Simulation summary

a-SiO$_{2}$ terminated by OH at an areal density of 4.1 nm⁻², band of the antisymmetric C-H stretch of CH3 bonded to N (mixed with the symmetric C-H stretch of CH3 bonded to C; 7 modes per cell) at the reacting site after the step O-H* + Hf(NEtMe)4 → O-Hf(NEtMe)3* + HNEtMe, 1.5 nm² surface cell; rev-vdW-DF2 (remark: one small patch, and a learned potential made the glass; the product may have lower forms); average length of the bonds undergoing the stretching vibration 1.106 angstrom
Si(001)-2×1 without spectator adsorbates, band of the Si-Cl stretch of Cl bonded to Si (mixed with the motion of the slab's own bonds; one mode per cell) at the reacting site before the step Cl* + H* → HCl(g) (at the two atoms of one dimer (Si-Cl and Si-H)), 2.4 nm² surface cell; r2SCAN+rVV10; average length of the bonds undergoing the stretching vibration 2.076 angstrom; Cartesian force constant of the bonded pair projected onto the bond axis 13.6 eV/Å²; relative contribution of the named vibration to the band 80 %
β-Si3N4(0001) with 6.0 NH2 and 6.0 NH per nm², band of the symmetric N-H stretch of hydrogen-bonded NH2 bonded to N (one mode per cell) at the reacting site after the step N-MoF5* + N2H4 → N-MoF4(NHNH2)* + HF (earlier: MoF6 binds at N-H and loses F as HF; one surface proton had also moved), 1.5 nm² cell; DFT (PBEsol) (remark: the product may have lower forms); average length of the bonds undergoing the stretching vibration 1.029 angstrom
bare ruthenium (0001) substrate, band of the symmetric Ru-N stretch of NH bonded to N and two Ru (mixed with the skeletal bend at NH bonded to N and two Ru; skeletal bend at Ru bonded to N and 9 Ru; one mode per cell) at the reacting site after the step N2H4 → NHNH2* + H* (N2H4 dissociates at a bond to H), 1.0 nm² surface cell; DFT (PBEsol) (remark: the product may have lower forms); average length of the bonds undergoing the stretching vibration 2.098 angstrom
AlN(10$\bar{1}$0) passivated with one NH$_{2}$ group on every outermost Al and one H atom on every outermost N, band of the antisymmetric N-H stretch of hydrogen-bonded NH2 bonded to Al (one mode per cell) at the reacting site after the step N-H* + Hf(NMe2)4 → N-Hf(NMe2)3* + HNMe2, 0.9 nm² surface cell; r2SCAN+rVV10 (remark: the product may have lower forms); average length of the bonds undergoing the stretching vibration 1.014 angstrom